| crystal | space group | theory | states at the Fermi level [per eV per atom] |
|---|---|---|---|
| zirconium nitride Zr3N2 | R-3c | DFT-r2SCAN | 0.38 |
| intermetallic Sr3La2Pt4Zn2 | P-3m1 | r2SCAN+rVV10 | 0.46 |
| intermetallic YHgPb2 | P4/mmm | DFT-r2SCAN | 0.49 |
| YAuSi | P-6m2 | DFT-r2SCAN | 0.49 |
| intermetallic Sc3ZrZn2 | P4/mmm | DFT-r2SCAN | 0.95 |
| Pd5GeSb | P4/mmm | DFT-r2SCAN | 0.38 |
| La6InGe2S14 | P3 | DFT-r2SCAN | 0.17 |
| intermetallic CoGaAl2 | Cmcm | DFT-r2SCAN | 0.19 |
| intermetallic Ba3Pd4In7 | C2/m | DFT-r2SCAN | 0.44 |
| strontium copper antimonide Sr3Cu2Sb4 | C2/m | r2SCAN+rVV10 | 0.011 |
| rock-salt ThC | Fm-3m | DFT-r2SCAN | 0.40 |
| magnesium zirconium carbide MgZr2C | P63/mmc | DFT-r2SCAN | 0.72 |